Task: estimate the DFT (PBE) result for Heusler Co$_{2}$VSi.
Answer: formation energy from the elements -0.43 eV/atom